| formula | space group | method | computed bandgap [eV] |
|---|---|---|---|
| AuNa₅As₂ | R3̄m | DD-RSH-CAM with spin-orbit coupling | 1.08 |